Simulation summary

Compound, Space group, Case, Method, Remark, Result
conversion of the ring species cyclo[CH2CH2CH2CH2CH]* to cyclo[CH2CH2CH2CHCH]* with release of H* onto Co/Si-terminated CoSi2(110), -, -, harmonic transition-state theory on rev-vdW-DF2, this method missed its lab check on barriers, "log10 of the forward rate constant in s⁻¹ (200 °C) 7.3; log10 of the forward rate constant in s⁻¹ (300 °C) 8.3; log10 of the forward rate constant in s⁻¹ (400 °C) 9.0; log10 of the backward rate constant in s⁻¹ (300 °C, per site at unit coverages) 6.9"
Ge-H bond oxidation by aqueous HO2⁻ (SiGe cluster model Ge(SiH3)F2-H), -, "1 M etchant, +3 explicit H2O, multi-step oxidation", ωB97M-V/SMD//B3LYP-D4, "this method missed its lab check; probably too high, as this functional overestimates saddles with a long O-O bond", "electronic energy of the second transition state relative to the separated reactants (H-O forms, Ge-H breaks and O-O breaks) 30.1 kJ/mol"
an isolated pair of neutral Be and Cr atoms, -, lowest electronic state found, scalar-relativistic r²SCAN, -, highest occupied orbital energy (0.07 Å apart) -3.76 eV; highest occupied orbital energy (0.1 Å apart) -2.75 eV; highest occupied orbital energy (0.125 Å apart) -4.90 eV; highest occupied orbital energy (0.15 Å apart) -4.92 eV; highest occupied orbital energy (0.2 Å apart) -4.95 eV; highest occupied orbital energy (0.25 Å apart) -4.94 eV
IGZO, "P2/m, No. 10", "Al-vacancy pair (Al_Ga–V_O), cation-ordered structure, O site coordinated by 1 Ga + 3 In (mean distance 2.15 Å), total magnetic moment 0 μB for q = +2 and 1 μB for q = +1", DD-r²SCAN, one charge is never the lowest (negative U); the pair isn't bound at some charges; from an extrapolated curve; such values missed their lab check, "relaxation energy (charge +1, from the geometry of charge +2) 0.89 eV; Huang Rhys factor (charge +1, from the geometry of charge +2) 34"
a shorted capacitor of wurtzite Al0.67Sc0.33N (0001) between Ti-ended TiN(111) electrodes, -, "12 cation planes thick, ordered alloy with zigzag chains of the rarer cation, rock-salt TiN strained to fit the film, abrupt single-domain model, at the interface that the polarization points toward", r²SCAN+rVV10, not checked against measurements; the electrode is strained by up to 5.6%, distance from the film's outermost cations to the electrode's first plane 2.59 Å; buckling of the electrode's first plane 0.22 Å; Bader charge of the nearer half of the electrode 0.01 e/nm²; mean Bader charge of the film's outermost N -2.23 e; greatest height of the film's N beyond its outermost cations -0.51 Å
"CH2CHCCH_ad → CHCHCCH_ad + H_ad on IrSi (011) (Si-terminated, axes b < a < c)", -, -, RPBE//rev-vdW-DF2, not checked against measurements, reaction energy (each species adsorbed separately) 0.11 eV
"oxygen interstitial defect in a-In-Zn-O, In/Zn = 2/1", -, "at a site where it rests at charge 0 as a peroxide ion, with O bonded to Zn at 1.96 Å, In at 2.20 Å, In at 2.56 Å, and O bonded to Zn at 2.03 Å, In at 2.23 Å", r2SCAN, "a learned potential made the glass; not checked against measurements, and a related check on crystals missed; the RPA puts such levels lower in energy; one site in one model", transition level below conduction band (0/-2) 0.27 eV
"H/Si0.5Ge0.5(100)-(2×1) with two H per dimer, one on each atom", -, "N atom (in C6H18N3Zr; bonded to 2 C and Zr; one of 3 alike) of the adsorbed product of the step Si-H* + Zr(NMe2)4 → Si-Zr(NMe2)3* + HNMe2, adsorption density 0.82 nm⁻²", r²SCAN on r²SCAN+rVV10 geometries, one random arrangement of the alloy; the product may have lower forms, "Bader charge of N (ground state) -1.30 e; Bader charge of N (with the core hole, counting its charge) -1.21 e; adsorbate's gain of Bader electrons with the core hole (which overstates the charge transfer) 0.21; range of the initial-state N 1s shifts over the like atoms (highest less lowest) 0.06 eV"
gaseous SnMe(NMe2)3, -, -, PBE0-D3(BJ), -, dipole moment 1.13 D; HOMO energy -5.62 eV; theoretical HOMO-LUMO gap 5.24 eV; zero-point energy 736.8 kJ/mol; standard entropy at 298 K 565 J/(mol K); harmonic wavenumber of the strongest infrared band 2946 cm-1
solid C6H18SSi2 (SMILES C[Si](C)(C)S[Si](C)(C)C), -, "molecular crystal, space group C2/c, Z = 2 in the primitive cell", r²SCAN+rVV10//rev-vdW-DF2, the same calculation in rev-vdW-DF2 missed its lab check on differences between like compounds; melting and decomposition are ignored, log10 of the vapor pressure in Pa (-25 °C) 0.8; log10 of the vapor pressure in Pa (25 °C) 3.3; log10 of the vapor pressure in Pa (75 °C) 5.1; sublimation temperature at a vapor pressure of 1 Torr 272 K
transition structure for formation of NbHI4 and SiH3SiH2I via gas-phase ligand exchange of NbI5 with Si2H6, -, on the S = 0 spin surface, ωB97X-D3(BJ), -, Si-I distance (forming bond) 2.65 Å; Si-I Mayer bond order (forming bond) 0.69
amorphous In-Ga-Zn-O (In:Ga:Zn = 1:2:1), -, "O atom (bonded to 2 In and 1 Ga at 1.83 to 2.13 Å), pristine, quenched model 2", HSE06 on r²SCAN geometries, such values missed their lab check; a learned potential made the glass, quadrupole coupling C_Q of ¹⁷O 5.41 MHz